Compound	System	Method	Result
product complex for the gas-phase ligand-exchange reaction ZrF4 + TiCl4 → ZrClF3 + TiCl3F	singlet state	ωB97X-D3(BJ)	d(Ti–F) for the bond formed by the reaction 1.89 Å; Ti–F Mayer BO (bond made in the reaction) 0.56
product complex for the gas-phase ligand-exchange reaction TiHF3 + AlH3 → TiH2F2 + AlH2F	singlet state	ωB97X-D3(BJ)	Ti-F bond length (bond that breaks during the reaction) 2.00 Å; titanium-fluorine bond order from Mayer analysis for the bond that the reaction breaks 0.38; Al-H bond length (bond that breaks during the reaction) 3.90 Å; aluminum-hydrogen bond order from Mayer analysis for the bond that the reaction breaks 0.00; d(Ti–H) for the bond formed by the reaction 1.65 Å; Ti–H Mayer BO (bond made in the reaction) 0.95